Computed values

| Formula | Symmetry | Theory | ρ(300 K) [uOhm cm] | observed |
|---|---|---|---|---|
| V6RuCo | Pm-3 | PBEsol | 32 | - |
| Ag4Si | Cmmm | r2SCAN | 12 | - |
| Cu | R-3m | PBEsol | 2 | Cu (fcc, Fm-3m): resistivity 1.7 μΩ cm (bulk) |
| Ag2Ti | P4/nmm | r2SCAN | 17 | - |